Computed values

Pd5Sc4Zr in P4/mmm, Mg incorporated on the Sc sublattice (Mg(Sc)) (site 2 of 2), x_Mg = 5%; r2SCAN meta-GGA; N(E) within ~0.4 eV of EF: 0.734 states/eV per atom
Y6P3TeSe2 in P-1, Br substituting for Se, 1 in 6; HSE06 hybrid DFT; N(E) within ~0.4 eV of EF: 0.294 states/eV per atom
Ir6ScSi4 in P-6m2, neutral Ir vacancy (V(Ir)) (4-fold site), 33 atoms per supercell; r2SCAN meta-GGA; N(E) within ~0.4 eV of EF: 0.317 states/eV per atom
V2NiCu in P4/mmm, neutral Cu-on-Ni antisite, 36-atom cell; vdW-DF3-opt1; N(E) within ~0.4 eV of EF: 1.036 states/eV per atom
AlNi4Zn in C2/m, Co incorporated on the Ni sublattice (Co(Ni)) (next to 3 Al, 7 Ni and 2 Zn), sublattice concentration 1/24; r2SCAN meta-GGA; N(E) within ~0.4 eV of EF: 0.950 states/eV per atom; spin polarization near EF: -9.94 %; net spin magnetic moment per cell: 2.653 Bohr magnetons; largest on-site spin moment: 1.830 Bohr magnetons
C4TaV2W in P2/m, Cr incorporated on the W sublattice (Cr(W)), sublattice concentration 1/4; DFT (PBEsol); N(E) within ~0.4 eV of EF: 0.501 states/eV per atom; spin polarization near EF: 3.45 %; largest on-site spin moment: 1.048 Bohr magnetons
TiSn2 in Fddd, neutral Ti vacancy, 36-atom cell; HSE06 hybrid DFT; N(E) within ~0.4 eV of EF: 0.485 states/eV per atom
ZrTiSi in P31m, neutral Si vacancy (next to 6 Ti and 3 Zr), 27-atom cell; r2SCAN-L; N(E) within ~0.4 eV of EF: 0.915 states/eV per atom
GaSbTa6 in Pm-3; BEEF-vdW; N(E) within ~0.4 eV of EF: 0.979 states/eV per atom
Pb3Sn2HgTe6 in Pm, neutral H interstitial, 24-atom cell; r2SCAN meta-GGA; N(E) within ~0.4 eV of EF: 0.197 states/eV per atom
O4TaTi in P2_1/c, neutral O vacancy (V(O)) (next to 1 Ta and 2 Ti), 36 atoms per supercell; r2SCAN meta-GGA; N(E) within ~0.4 eV of EF: 0.265 states/eV per atom; spin polarization near EF: 48.77 %; net spin magnetic moment per cell: 3.991 Bohr magnetons; largest on-site spin moment: 0.705 Bohr magnetons
Ge2O12Y5 in C2/m, Zr incorporated on the Y sublattice (Zr(Y)) (site 2 of 3), sublattice concentration 1/10; DFT (PBEsol); N(E) within ~0.4 eV of EF: 0.571 states/eV per atom